Relaxed structures from a DFT study of a Ga vacancy near the interface of SiO2 on the polar faces of GaN

They can include metastable forms and reference structures, such as a clean host or a free molecule. Learned potentials proposed many of the starting structures, and made any amorphous part.

A periodic cell (Ga78H6N75O73Si33, charge +2, net moment 1 μB), relaxed in r2SCAN:
265
Lattice="11.4786 0 0 -0.4415 11.4701 0 0.483 -0.349 25.1699" pbc="T T T"
N 8.621 7.186 0.494
N 5.609 7.862 0.491
N 9.386 4.1 0.654
N 6.281 4.862 0.669
N 0.148 6.477 0.668
N 1.05 3.468 0.814
N 3.241 5.75 0.765
N 1.966 0.5 0.886
N 10.383 1.139 0.884
N 7.156 1.776 0.884
N 4.149 2.691 0.944
N 10.91 9.557 0.88
N 7.76 10.329 0.858
Ga 8.073 5.418 1.238
Ga 11.116 4.705 1.325
Ga 5.064 6.265 1.341
Ga 10.333 7.746 1.311
Ga 7.195 8.504 1.286
N 4.411 10.837 1.253
Ga 8.979 2.342 1.406
Ga 2.812 3.968 1.428
Ga 3.724 0.923 1.534
Ga 0.597 1.717 1.512
Ga 5.927 3.164 1.486
Ga 1.819 6.818 1.468
Ga 1.156 10.219 1.516
Ga 9.52 10.852 1.509
Ga 6.279 11.436 1.517
N 3.694 9.87 1.858
N 8.087 5.513 3.215
N 7.215 8.562 3.249
N 11.172 4.754 3.287
N 5.013 6.303 3.281
N 1.909 7.095 3.325
N 10.282 7.802 3.273
N 4.07 9.476 3.253
N 6.801 0.153 3.44
N 0.605 1.712 3.425
N 8.979 2.446 3.354
N 5.899 3.228 3.403
N 2.79 4.026 3.355
N 1.036 10.127 3.406
N 9.448 10.857 3.424
N 3.678 0.981 3.464
Ga 8.518 7.279 3.94
Ga 5.448 8.098 3.889
Ga 10.308 1.19 4.046
Ga 7.228 1.947 4.038
Ga 1.021 3.511 4.014
Ga 9.398 4.249 3.952
Ga 6.346 5.032 3.974
Ga 3.271 5.797 3.985
Ga 0.102 6.533 3.978
Ga 2.358 8.872 4.025
Ga 10.748 9.562 4.019
Ga 7.673 10.328 4.019
Ga 1.922 0.452 4.085
Ga 4.119 2.763 4.061
Ga 4.586 11.204 4.085
N 1.015 3.496 5.938
N 9.39 4.27 5.9
N 6.322 5.041 5.916
N 3.248 5.799 5.908
N 0.139 6.545 5.912
N 8.517 7.302 5.897
N 5.43 8.099 5.864
N 2.369 8.86 5.946
N 10.763 9.582 5.948
N 1.904 0.422 6
N 10.302 1.191 5.982
N 7.192 1.959 5.964
N 4.101 2.749 5.991
N 7.66 10.347 5.958
N 4.563 11.139 6.004
Ga 6.79 0.168 6.617
Ga 3.666 0.948 6.624
Ga 0.598 1.716 6.624
Ga 8.959 2.484 6.569
Ga 5.883 3.263 6.598
Ga 2.761 4.034 6.6
Ga 11.158 4.751 6.57
Ga 8.072 5.533 6.607
Ga 5.008 6.314 6.587
Ga 1.922 7.063 6.552
Ga 10.274 7.815 6.582
Ga 7.199 8.572 6.593
Ga 4.136 9.346 6.624
Ga 1.026 10.113 6.644
Ga 9.432 10.851 6.598
N 8.937 2.481 8.489
N 5.86 3.261 8.532
N 2.725 4.042 8.526
N 11.15 4.739 8.502
N 5.004 6.304 8.543
N 1.938 7.069 8.464
N 10.273 7.819 8.519
N 9.449 10.839 8.532
N 6.784 0.167 8.558
N 3.654 0.936 8.555
N 0.615 1.701 8.565
N 8.047 5.53 8.566
N 7.207 8.577 8.551
N 4.144 9.339 8.576
N 1.029 10.117 8.6
Ga 0.169 6.543 9.046
Ga 10.277 1.201 9.067
Ga 4.062 2.765 9.103
Ga 7.18 1.977 9.171
Ga 0.986 3.49 9.239
Ga 9.383 4.244 9.171
Ga 3.232 5.802 9.213
Ga 8.521 7.303 9.23
Ga 5.473 8.051 9.248
Ga 2.352 8.817 9.186
Ga 7.687 10.362 9.206
Ga 4.56 11.16 9.164
Ga 1.917 0.427 9.28
Ga 6.276 5.018 9.273
Ga 10.754 9.564 9.253
N 10.239 1.209 10.938
N 0.232 6.544 10.908
N 3.99 2.791 10.977
N 7.133 1.98 11.111
N 9.363 4.227 11.105
N 3.239 5.793 11.126
N 2.389 8.818 11.124
N 7.747 10.386 11.146
N 4.541 11.177 11.131
N 8.518 7.287 11.198
N 1.935 0.43 11.327
N 0.908 3.457 11.252
N 6.22 4.987 11.281
N 5.492 8.073 11.258
N 10.791 9.506 11.271
Ga 4.141 9.371 11.527
Ga 6.806 0.182 11.733
Ga 0.439 1.597 11.75
Ga 8.925 2.438 11.713
Ga 5.727 3.147 11.748
Ga 11.111 4.868 11.656
Ga 10.354 7.615 11.715
Ga 9.541 10.926 11.722
Ga 3.759 1.075 11.774
Ga 2.729 4.031 11.829
Ga 8.022 5.473 11.804
Ga 1.907 7.021 11.827
Ga 7.28 8.633 11.914
Ga 1.096 10.049 11.934
Ga 4.914 6.295 12.008
O 10.624 6.066 13.102
O 10.939 0.323 13.231
O 4.893 2.041 13.207
H 1.706 6.92 13.334
H 2.758 3.988 13.352
O 8.906 1.978 13.466
O 6.173 11.27 13.457
O 8.171 5.327 13.593
O 7.42 8.924 13.708
O 1.427 9.7 13.665
O 4.755 6.422 13.83
Si 9.796 0.92 14.294
Si 9.593 5.584 14.284
Si 7.055 10.336 14.424
Si 4.946 2.414 14.81
O 8.461 11.119 14.789
O 6.033 3.634 14.898
O 3.533 10.617 14.893
O 10.118 4.237 14.983
O 3.089 8.057 15.046
Si 2.348 9.489 14.951
Si 3.901 6.663 15.185
O 3.479 2.865 15.313
O 9.608 6.81 15.342
O 2.817 5.449 15.389
O 10.552 1.669 15.509
O 5.432 1.181 15.719
O 0.958 3.49 15.713
O 6.064 10.204 15.719
Si 4.707 11.067 15.925
Si 10.869 3.196 15.962
Si 2.482 3.971 15.95
O 7.355 5.789 16.085
Si 6.754 4.268 16.208
O 1.471 9.7 16.28
Si 8.484 6.908 16.485
O 4.774 6.753 16.595
O 7.869 3.229 16.743
O 8.097 8.477 16.682
O 10.372 9.896 16.761
O 5.601 4.393 17.348
Si 0.356 9.58 17.404
O 4.142 10.846 17.431
O 10.325 3.342 17.503
O 2.656 3.978 17.541
Si 8.927 9.642 17.451
O 8 10.948 17.68
Si 5.236 5.882 17.902
O 9.07 6.457 17.929
O 0.353 8.074 18.042
Si 8.801 3.159 18.077
O 0.72 10.694 18.546
O 6.555 6.373 18.767
Si 4.787 -0.085 18.931
O 8.585 1.769 18.873
Si 2.688 4.811 18.903
Si 7.92 0.306 18.978
O 4.012 5.752 18.954
O 9.342 9.206 18.973
O 6.327 0.36 19.092
O 8.323 4.311 19.125
O 1.381 5.762 19.055
Si 8.096 5.916 19.106
O 3.882 1.225 19.241
Si 0.885 7.27 19.338
O 2.175 8.108 19.853
O 3.955 10.14 19.939
Si 1.024 -0.176 20.041
O 2.757 3.656 20.028
O 1.486 1.362 20.208
Si 2.949 2.077 20.265
Si 9.317 10.07 20.34
O 7.965 10.972 20.339
O 8.588 6.54 20.52
O 11.204 7.178 20.488
O 10.537 11.111 20.531
Si 2.734 9.365 20.666
O 1.55 10.415 21.014
Si 9.792 7.344 21.237
O 9.383 8.904 21.451
O 3.669 2.035 21.719
O 5.635 0.307 22.042
O 3.177 8.781 22.128
Si 4.807 1.527 22.717
O 9.881 6.771 22.803
Ga 5.87 10.319 22.766
O 5.672 8.569 23.03
O 0.91 7.679 23.24
O 5.655 2.764 23.394
Si 2.291 8.46 23.435
O 8.464 4.114 23.465
O 2.375 5.18 23.509
O 7.325 6.355 23.516
O 1.317 0.769 23.627
O 10.015 2.077 23.575
O 11.149 4.488 23.552
O 5.013 5.982 23.61
Ga 0.691 5.935 23.809
O 8.267 8.559 23.829
O 9.892 10.556 23.842
O 7.212 10.975 23.75
O 3.973 0.732 23.927
Ga 6.729 4.214 23.909
Si 8.767 7.032 23.937
Si 9.888 3.61 23.995
Si 6.017 7.307 23.967
Ga 11.043 0.73 24.092
O 2.116 9.88 24.217
Si 2.554 0.051 24.305
Si 3.533 5.923 24.272
Si 8.437 10.09 24.28
O 3.139 7.529 24.533
H 7.626 1.383 25.03
H 1.546 3.082 24.96
H 11.376 9.302 25.03
H 4.69 2.331 25.096

A periodic cell (Ga78H6N75O73Si33, charge +3), relaxed in r2SCAN:
265
Lattice="11.4786 0 0 -0.4415 11.4701 0 0.483 -0.349 25.1699" pbc="T T T"
N 8.602 7.186 0.492
N 5.584 7.897 0.48
N 9.386 4.11 0.645
N 6.275 4.876 0.658
N 3.243 5.753 0.75
N 0.132 6.481 0.651
N 1.053 3.48 0.796
N 10.842 9.556 0.846
N 7.747 10.336 0.849
N 1.946 0.509 0.864
N 10.38 1.144 0.868
N 7.163 1.796 0.877
N 4.159 2.696 0.92
Ga 8.07 5.421 1.234
Ga 11.114 4.714 1.314
Ga 5.063 6.282 1.323
Ga 10.315 7.737 1.303
Ga 7.19 8.502 1.273
N 4.437 10.812 1.31
Ga 8.991 2.361 1.398
Ga 2.815 3.98 1.411
Ga 1.806 6.815 1.44
Ga 6.793 0.006 1.538
Ga 3.668 0.968 1.506
Ga 0.582 1.743 1.497
Ga 5.934 3.182 1.48
Ga 1.027 10.257 1.478
Ga 9.495 10.867 1.502
N 3.728 9.986 1.966
N 8.097 5.514 3.21
N 7.237 8.568 3.24
N 4.095 9.471 3.189
N 8.997 2.449 3.345
N 2.805 4.022 3.338
N 11.184 4.752 3.275
N 5.023 6.313 3.269
N 1.918 7.087 3.299
N 10.294 7.802 3.263
N 6.827 0.165 3.446
N 3.713 0.971 3.426
N 0.624 1.711 3.408
N 5.913 3.231 3.393
N 1.047 10.122 3.362
N 9.459 10.861 3.414
Ga 8.54 7.275 3.942
Ga 5.522 8.054 3.93
Ga 10.325 1.193 4.045
Ga 7.254 1.971 4.047
Ga 1.034 3.512 4.009
Ga 9.413 4.253 3.952
Ga 6.36 5.032 3.975
Ga 3.28 5.795 3.977
Ga 0.111 6.528 3.972
Ga 2.345 8.849 3.999
Ga 10.753 9.559 4.016
Ga 7.697 10.325 4.033
Ga 1.937 0.448 4.069
Ga 4.134 2.771 4.055
Ga 4.636 11.25 4.121
N 1.029 3.494 5.927
N 9.403 4.27 5.895
N 6.334 5.039 5.911
N 3.262 5.797 5.897
N 0.153 6.545 5.902
N 8.531 7.302 5.893
N 5.449 8.096 5.87
N 2.388 8.86 5.914
N 10.78 9.581 5.938
N 1.922 0.418 5.978
N 10.318 1.19 5.975
N 7.206 1.959 5.964
N 4.114 2.743 5.978
N 7.675 10.346 5.96
N 4.577 11.135 6.004
Ga 1.935 7.06 6.547
Ga 6.814 0.17 6.633
Ga 3.672 0.951 6.632
Ga 0.613 1.714 6.622
Ga 8.976 2.486 6.576
Ga 5.896 3.262 6.604
Ga 2.773 4.032 6.6
Ga 11.172 4.749 6.571
Ga 8.086 5.532 6.613
Ga 5.019 6.304 6.597
Ga 10.29 7.813 6.584
Ga 7.222 8.571 6.611
Ga 4.147 9.338 6.628
Ga 1.042 10.112 6.641
Ga 9.452 10.851 6.604
N 8.95 2.478 8.488
N 5.872 3.258 8.53
N 2.738 4.039 8.521
N 11.164 4.736 8.497
N 5.017 6.302 8.543
N 1.952 7.07 8.455
N 10.286 7.817 8.514
N 9.463 10.836 8.53
N 6.796 0.164 8.561
N 3.667 0.933 8.552
N 0.63 1.697 8.558
N 8.059 5.528 8.565
N 7.221 8.576 8.556
N 4.156 9.337 8.568
N 1.044 10.114 8.59
Ga 0.182 6.541 9.048
Ga 10.293 1.199 9.071
Ga 4.074 2.764 9.11
Ga 7.193 1.977 9.179
Ga 0.998 3.486 9.243
Ga 9.397 4.243 9.176
Ga 3.242 5.8 9.215
Ga 8.536 7.3 9.238
Ga 2.366 8.815 9.19
Ga 7.703 10.36 9.217
Ga 4.572 11.156 9.172
Ga 1.93 0.424 9.287
Ga 6.289 5.015 9.281
Ga 5.485 8.049 9.256
Ga 10.77 9.56 9.258
N 10.252 1.206 10.938
N 0.244 6.54 10.908
N 4.002 2.788 10.979
N 7.143 1.977 11.113
N 9.375 4.224 11.105
N 3.25 5.791 11.124
N 2.403 8.816 11.122
N 4.552 11.174 11.131
N 8.53 7.285 11.2
N 7.76 10.384 11.151
N 1.947 0.427 11.326
N 0.919 3.452 11.251
N 6.23 4.984 11.282
N 5.503 8.071 11.258
N 10.804 9.502 11.269
Ga 4.153 9.369 11.54
Ga 6.818 0.18 11.742
Ga 8.938 2.436 11.718
Ga 11.123 4.865 11.662
Ga 10.367 7.609 11.724
Ga 9.554 10.923 11.728
Ga 3.773 1.073 11.784
Ga 0.449 1.591 11.76
Ga 5.737 3.143 11.759
Ga 2.74 4.029 11.832
Ga 8.033 5.47 11.809
Ga 1.918 7.018 11.83
Ga 7.291 8.629 11.921
Ga 1.107 10.046 11.938
Ga 4.924 6.291 12.014
O 10.632 6.063 13.104
O 10.949 0.321 13.231
O 4.902 2.03 13.208
H 1.716 6.917 13.336
H 2.771 3.99 13.354
O 8.909 1.966 13.465
O 6.171 11.25 13.459
O 8.18 5.322 13.594
O 7.428 8.913 13.713
O 1.439 9.691 13.665
O 4.758 6.422 13.831
Si 9.801 0.913 14.299
Si 9.602 5.578 14.29
Si 7.059 10.325 14.43
Si 4.951 2.403 14.816
O 8.466 11.11 14.787
O 6.039 3.621 14.901
O 3.537 10.605 14.903
O 10.124 4.229 14.985
Si 2.35 9.48 14.959
O 3.087 8.046 15.057
Si 3.904 6.655 15.19
O 3.481 2.855 15.307
O 9.614 6.804 15.348
O 2.822 5.437 15.388
O 10.557 1.661 15.511
O 5.434 1.17 15.726
O 0.962 3.482 15.719
O 6.07 10.196 15.726
Si 4.711 11.056 15.936
Si 10.873 3.188 15.968
Si 2.487 3.96 15.952
O 7.366 5.771 16.09
Si 6.76 4.252 16.214
O 1.463 9.698 16.282
Si 8.489 6.895 16.491
O 4.78 6.741 16.597
O 8.097 8.463 16.688
O 7.869 3.207 16.752
O 10.366 9.892 16.776
O 5.605 4.381 17.352
Si 0.354 9.576 17.41
O 4.148 10.836 17.444
O 10.327 3.328 17.508
O 2.666 3.966 17.543
Si 8.921 9.627 17.462
O 7.991 10.93 17.698
Si 5.24 5.869 17.905
O 9.075 6.446 17.936
Si 8.804 3.142 18.084
O 0.353 8.071 18.05
O 0.72 10.686 18.555
O 6.558 6.36 18.771
Si 4.784 -0.091 18.943
O 8.59 1.753 18.889
Si 2.69 4.803 18.901
Si 7.915 0.295 18.992
O 4.015 5.741 18.958
O 9.334 9.189 18.985
O 6.322 0.356 19.113
O 8.325 4.295 19.131
O 1.384 5.756 19.051
Si 8.098 5.9 19.108
O 3.872 1.213 19.257
Si 0.887 7.261 19.339
O 2.174 8.099 19.868
Si 1.016 -0.183 20.047
O 2.747 3.652 20.031
O 3.958 10.135 19.963
O 1.473 1.355 20.221
Si 2.935 2.074 20.268
Si 9.311 10.055 20.349
O 7.949 10.95 20.361
O 8.587 6.522 20.527
O 11.208 7.165 20.496
O 10.528 11.099 20.541
Si 2.728 9.361 20.675
O 1.545 10.411 21.027
Si 9.792 7.331 21.232
O 9.381 8.889 21.462
O 3.649 2.039 21.732
O 5.651 0.343 22.015
O 3.165 8.781 22.148
Si 4.804 1.537 22.706
Ga 5.908 10.337 22.669
O 9.88 6.758 22.808
O 5.681 8.599 23.003
O 0.884 7.69 23.248
O 5.642 2.775 23.404
Si 2.267 8.463 23.442
O 8.466 4.141 23.462
O 11.161 4.465 23.543
O 2.363 5.202 23.497
O 7.308 6.362 23.516
O 1.307 0.78 23.606
O 9.979 2.073 23.579
O 4.991 6.026 23.591
O 7.192 10.974 23.749
Ga 0.669 5.938 23.782
O 8.261 8.556 23.835
O 9.88 10.56 23.832
O 3.982 0.71 23.92
Ga 6.729 4.227 23.892
Si 8.758 7.027 23.929
Si 6.008 7.336 23.944
Si 9.884 3.613 23.984
Ga 11.032 0.736 24.064
O 2.087 9.881 24.236
Si 2.544 0.055 24.274
Si 3.522 5.94 24.261
Si 8.424 10.094 24.263
O 3.108 7.542 24.565
H 1.544 3.1 24.942
H 7.634 1.39 25.023
H 11.299 9.301 24.996
H 4.717 2.354 25.072

A periodic cell (Ga78H6N75O73Si33, charge +1, net moment 2 μB), relaxed in r2SCAN:
265
Lattice="11.4786 0 0 -0.4415 11.4701 0 0.483 -0.349 25.1699" pbc="T T T"
N 8.61 7.18 0.495
N 5.615 7.845 0.496
N 9.4 4.108 0.666
N 6.264 4.857 0.697
N 0.169 6.473 0.68
N 1.058 3.427 0.836
N 3.208 5.824 0.818
N 1.964 0.359 0.903
N 10.384 1.134 0.899
N 7.165 1.791 0.901
N 10.846 9.549 0.87
N 7.755 10.335 0.872
N 4.116 2.692 0.972
Ga 8.067 5.411 1.237
Ga 11.153 4.712 1.335
Ga 10.334 7.732 1.296
Ga 7.198 8.503 1.288
N 4.453 10.848 1.286
Ga 8.995 2.352 1.415
Ga 2.793 4.024 1.447
Ga 5.045 6.267 1.368
Ga 6.74 -0.016 1.532
Ga 3.697 0.895 1.538
Ga 0.632 1.645 1.508
Ga 5.907 3.156 1.498
Ga 1.833 7.138 1.458
Ga 1.24 9.959 1.486
Ga 9.529 10.84 1.515
N 3.766 9.859 1.879
N 8.093 5.506 3.224
N 11.182 4.742 3.301
N 5.02 6.3 3.309
N 10.294 7.787 3.275
N 7.227 8.556 3.257
N 4.109 9.467 3.293
N 0.619 1.694 3.429
N 8.99 2.442 3.367
N 5.902 3.219 3.419
N 2.798 4.018 3.377
N 1.92 7.071 3.395
N 1.051 10.104 3.419
N 9.458 10.847 3.435
N 6.818 0.153 3.461
N 3.683 0.967 3.476
Ga 8.534 7.273 3.936
Ga 5.462 8.092 3.906
Ga 10.322 1.18 4.041
Ga 7.239 1.947 4.045
Ga 1.029 3.494 4.011
Ga 9.41 4.247 3.951
Ga 6.351 5.027 3.977
Ga 3.263 5.794 3.992
Ga 0.127 6.523 3.977
Ga 2.368 8.854 4.043
Ga 10.771 9.55 4.011
Ga 7.687 10.321 4.021
Ga 1.924 0.415 4.071
Ga 4.117 2.751 4.061
Ga 4.6 11.201 4.094
N 1.023 3.487 5.944
N 9.4 4.265 5.908
N 6.333 5.034 5.926
N 3.262 5.789 5.929
N 0.145 6.537 5.928
N 8.527 7.296 5.903
N 5.445 8.092 5.886
N 1.913 0.413 6.003
N 10.312 1.185 5.987
N 7.203 1.956 5.976
N 4.109 2.74 6.001
N 2.386 8.857 5.976
N 10.771 9.573 5.955
N 7.67 10.34 5.968
N 4.576 11.136 6.019
Ga 6.802 0.164 6.617
Ga 3.671 0.941 6.62
Ga 0.609 1.707 6.617
Ga 8.971 2.48 6.568
Ga 5.891 3.257 6.597
Ga 2.77 4.028 6.598
Ga 11.168 4.746 6.568
Ga 8.083 5.528 6.606
Ga 5.018 6.306 6.59
Ga 1.932 7.056 6.551
Ga 10.285 7.808 6.58
Ga 7.212 8.565 6.596
Ga 4.15 9.341 6.631
Ga 1.036 10.106 6.641
Ga 9.445 10.843 6.593
N 8.948 2.478 8.493
N 5.87 3.257 8.538
N 2.733 4.038 8.531
N 11.16 4.734 8.508
N 1.949 7.064 8.473
N 10.281 7.815 8.525
N 9.458 10.837 8.535
N 6.795 0.164 8.565
N 3.663 0.931 8.558
N 0.624 1.697 8.568
N 8.057 5.526 8.572
N 5.015 6.3 8.553
N 7.219 8.574 8.56
N 4.157 9.336 8.59
N 1.037 10.113 8.607
Ga 0.179 6.54 9.043
Ga 10.287 1.198 9.064
Ga 4.07 2.761 9.097
Ga 7.191 1.975 9.166
Ga 0.995 3.487 9.233
Ga 9.393 4.241 9.17
Ga 3.241 5.797 9.212
Ga 8.532 7.299 9.229
Ga 5.485 8.046 9.249
Ga 2.361 8.813 9.182
Ga 10.763 9.561 9.247
Ga 7.698 10.359 9.204
Ga 4.571 11.158 9.16
Ga 1.926 0.422 9.272
Ga 6.287 5.014 9.271
N 10.249 1.207 10.94
N 0.242 6.543 10.909
N 3.998 2.79 10.974
N 7.143 1.98 11.11
N 9.372 4.226 11.109
N 3.249 5.791 11.13
N 2.398 8.816 11.126
N 7.756 10.385 11.149
N 4.55 11.177 11.132
N 8.527 7.286 11.203
N 1.942 0.429 11.328
N 0.918 3.457 11.254
N 6.229 4.986 11.286
N 5.502 8.071 11.265
N 10.799 9.505 11.271
Ga 4.15 9.37 11.519
Ga 6.814 0.182 11.726
Ga 0.451 1.6 11.739
Ga 8.935 2.437 11.712
Ga 5.735 3.147 11.739
Ga 11.12 4.868 11.652
Ga 10.364 7.617 11.709
Ga 9.55 10.925 11.721
Ga 3.766 1.073 11.764
Ga 2.739 4.03 11.828
Ga 8.031 5.472 11.804
Ga 1.916 7.019 11.825
Ga 7.289 8.633 11.912
Ga 1.103 10.048 11.925
Ga 4.923 6.294 12.008
O 10.635 6.068 13.103
O 10.939 0.316 13.237
O 4.9 2.055 13.203
H 1.718 6.916 13.333
H 2.764 3.988 13.351
O 8.914 1.984 13.468
O 6.181 11.275 13.453
O 8.18 5.33 13.596
O 7.427 8.927 13.708
O 1.419 9.696 13.661
O 4.758 6.422 13.835
Si 9.799 0.921 14.294
Si 9.604 5.59 14.281
Si 7.058 10.339 14.419
Si 4.956 2.433 14.801
O 8.459 11.126 14.796
O 6.037 3.656 14.892
Si 2.35 9.499 14.939
O 3.532 10.632 14.866
O 10.132 4.244 14.981
O 3.099 8.07 15.044
Si 3.904 6.673 15.186
O 3.493 2.878 15.32
O 9.614 6.816 15.341
O 2.817 5.461 15.4
O 10.556 1.673 15.51
O 5.452 1.196 15.696
O 0.968 3.489 15.712
O 6.057 10.207 15.708
Si 4.707 11.085 15.897
Si 10.877 3.201 15.959
Si 2.49 3.978 15.957
O 7.348 5.816 16.077
Si 6.756 4.292 16.2
O 1.476 9.712 16.27
Si 8.484 6.927 16.477
O 4.772 6.767 16.598
O 7.879 3.259 16.732
O 8.097 8.496 16.666
O 10.368 9.914 16.727
O 5.604 4.408 17.343
Si 0.347 9.59 17.38
Si 8.926 9.667 17.429
O 4.129 10.889 17.396
O 10.334 3.358 17.498
O 2.655 3.983 17.549
O 7.997 10.972 17.652
Si 5.235 5.893 17.905
O 9.065 6.477 17.922
O 0.325 8.076 18
Si 8.807 3.182 18.068
O 0.703 10.708 18.518
O 6.554 6.385 18.767
Si 4.785 -0.044 18.896
O 8.59 1.789 18.853
Si 2.683 4.821 18.909
O 9.345 9.237 18.949
Si 7.92 0.327 18.955
O 1.376 5.776 19.042
O 4.01 5.759 18.954
O 6.327 0.395 19.055
O 8.329 4.33 19.117
Si 8.099 5.937 19.106
O 3.887 1.266 19.219
Si 0.869 7.288 19.305
O 2.165 8.143 19.769
O 3.95 10.167 19.872
Si 1.02 -0.159 20.015
O 2.756 3.673 20.04
O 1.486 1.378 20.176
Si 2.951 2.089 20.267
Si 9.314 10.094 20.323
O 7.964 10.997 20.309
O 8.592 6.56 20.513
O 11.195 7.211 20.458
O 10.534 11.136 20.508
Si 2.736 9.387 20.597
O 1.553 10.427 20.971
Si 9.794 7.369 21.238
O 9.377 8.929 21.429
O 3.663 2.01 21.719
O 3.215 8.779 22.023
O 5.583 0.246 22.058
Si 4.784 1.49 22.74
O 9.882 6.811 22.796
Ga 5.803 10.265 22.821
O 5.666 8.501 23.02
O 0.986 7.599 23.167
Si 2.352 8.412 23.338
O 5.64 2.723 23.402
O 8.416 4.077 23.504
O 11.101 4.532 23.534
O 7.35 6.365 23.504
O 10.043 2.099 23.573
O 2.402 5.084 23.563
O 1.314 0.723 23.656
O 5.084 5.835 23.662
O 8.273 8.577 23.836
O 9.831 10.605 23.806
O 7.14 10.952 23.79
Ga 6.671 4.215 23.933
Ga 0.735 5.9 23.857
Si 8.774 7.053 23.941
O 3.95 0.713 23.953
Si 9.871 3.624 24.009
Si 6.02 7.256 23.98
Ga 11.04 0.739 24.114
O 2.144 9.828 24.112
Si 2.547 -0.021 24.324
Si 3.563 5.862 24.292
O 3.286 7.492 24.337
Si 8.407 10.108 24.295
H 7.626 1.4 25.047
H 1.57 3.053 24.982
H 11.329 9.296 25.021
H 4.652 2.326 25.124
